Calculated properties

## nickel monoxide (R-3m), Sc incorporated on the Ni sublattice (Sc_Ni), 1 in every 14 substituted
mBEEF results
remark: doubtful: it includes the strain energy of another functional's geometry
ΔE_sub: -4.1 eV

## Y4Sn3 (I-43d), neutral Y vacancy (V_Y), 28-atom supercell
HSE06 hybrid DFT results
DOS within ~0.4 eV of EF: 0.374 states/eV per atom

## akimotoite (magnesium metasilicate) (R-3), C incorporated on the O sublattice (C_O), 1 in every 42 substituted
r2SCAN meta-GGA results
remark: doubtful: the cell isn't fully relaxed
total spin magnetic moment of the cell: 2 μB
maximum site-projected spin moment: 0.974 μB

## Sc3Pd2NiSn3 (P-62m), neutral Sn-on-Pd antisite (Sn_Pd), 27-atom cell, chemical potentials of the pure elements
HSE06 hybrid DFT results
remark: doubtful: it includes the strain energy of another functional's geometry
formation energy E_f: 2.7 eV

## YPt2Ge (Pnma)
MACE-MPA-0 (machine-learned potential) results
remark: without LO-TO splitting
ω_max(Γ): 228 cm^-1

## GaB2P3 (Imm2)
LDA+SOC results
theoretical bandgap: 0.4 eV

## Sr2AuCu (P21/m), (010) surface, 6.7 Å film
HSE06 hybrid DFT results
DOS within ~0.2 eV of EF: 0.429 states/eV per atom

## Sc5ZrSb6(010) surface (C2/m), 18.4 Å thick film
PET-MAD-S 1.6 (machine-learned potential) results
surface formation energy: 1.1 J m⁻²

## K3BAs2 (C2/c), (110) surface, 19.0 Å film
HSE06 hybrid DFT results
electron affinity χ: 1.4 eV

## ZnAl5S8 (F-43m)
r2SCAN meta-GGA results
remark: doubtful
DOS within ~0.4 eV of EF: 0.153 states/eV per atom

## Hf7ZrC2N2 (C2)
MACE-MPA-0 (machine-learned potential) results
bulk modulus: 165 GPa

## Ba3MnSn2O9 (P-3m1)
r2SCAN meta-GGA results
maximum site-projected spin moment: 2.663 μB